Computed values

Compound, Symmetry, Method, Calculated band gap [eV]
Mg4HfGeO8, F-43m, DFT-LDA, 3.29
Zr2MgAl, Pmmm, DFT-LDA, 0.00
Bi2ScAlO6, R3, TM, 2.87
PdAg7, Fm-3m, HISS, 0.00